formula & space group & system & functional & remark & result \\
\hline
EuYN$_{2}$ & P-6m2 & at a pressure of 5 GPa & WC & - & density of states at the Fermi level 0.922 states/eV per atom; mean Fermi velocity 1.367 10⁵ m/s; spin polarisation near the Fermi level 100 %; largest spin moment on one atom 6.141 μB \\
Li$_{2}$PdIn & F-43m & uniaxially strained by -1% along [111] & PBE & - & density of states at the Fermi level 0.381 states/eV per atom; mean Fermi velocity 8.718 10⁵ m/s; energy relative to the unstrained cell 0.503 meV/atom; uniaxial stress, positive in tension -0.927 GPa \\
Bi2TiAlO6 & P4/mmm & - & revTPSS & - & density of states at the Fermi level 0.297 states/eV per atom \\
post-perovskite CaRuO$_{3}$ & - & - & LDA & doubtful & density of states at the Fermi level 0.543 states/eV per atom \\
HfMoP$_{2}$ & Imm2 & - & optB88-vdW & - & density of states at the Fermi level 0.146 states/eV per atom \\
AuAgHg$_{2}$ & Pmm2 & (001) biaxial strain, ε = -1.5% & r2SCAN & - & density of states at the Fermi level 0.312 states/eV per atom \\
GaAs & P63/mmc & at 12 GPa & PBE+D3(BJ) & - & density of states at the Fermi level 0.361 states/eV per atom \\
CoPt2Fe & P4/mmm & on the lattice of CoNi2Fe & PBE & - & density of states at the Fermi level 0.762 states/eV per atom; mean Fermi velocity 3.929 10⁵ m/s; spin polarisation near the Fermi level -3.58 %; largest spin moment on one atom 2.662 μB \\